Simulation summary

Ho4GaSe3 [I4/mmm] by r2SCAN+rVV10 (remark: 4f moments left out) => net moment 0.0 μB/atom
SbSiSe [Pnna], (001) surface by r2SCAN+rVV10 => ionization energy 5.6 eV
In7AlP8 [F-43m] by r2SCAN's bands fitted to HSE06's (with spin-orbit coupling) => band gap of the bands used, in HSE06 with spin-orbit coupling 1.71 eV
GaAl2N3 [Cmc2_1] by DFT-r2SCAN => lattice thermal conductivity in its best direction at 300 K by the Boltzmann equation in r2SCAN 117.89 W/(m K)
Ca2NbO4 [Pbam] by DFT-r2SCAN => energy of formation -3.1 eV/atom
KIrSe2 [P-3m1] by DFT-r2SCAN => calculated band gap 1.3 eV
Mg3ZnSe4 [Pmn2_1], temperature: 900, bands: hse06, carriers: holes, doping: 19 by r2SCAN's bands fitted to HSE06's (with spin-orbit coupling) => band gap of the bands used, in HSE06 with spin-orbit coupling 3.26 eV
BaLaGaO4 [Cmc21] by MPB, on r2SCAN with the gap of HSE06 => least pitch of two waveguides at 450 nm 774 nm
LiNb2B6 [P6/mmm] by r2SCAN+rVV10 => net moment 0.0 μB/atom
Ag2GaBS4 [I-4], element: S, hole: whole by r2SCAN, with a whole hole => first inflection of the S K edge with a whole hole 2471.8 eV, first peak of the S K edge with a whole hole 2474.0 eV, cross-section at the first peak of the S K edge with a whole hole 0.150 Mb, tallest peak of the S K edge with a whole hole 2474.0 eV
Sr3B2N4 [Pm-3m] by DFT-HSE06 => calculated band gap 3.1 eV
GdSeF [P4/nmm] by DFT-r2SCAN => energy of formation -3.2 eV/atom